DFT results

Formula  Symmetry  Method  Density of states within about 0.2 eV of the Fermi level [states/eV per atom]  Mean Fermi velocity [10⁵ m/s]
TiIrRuSn  I-4m2  r2SCAN+rVV10  0.294  6.177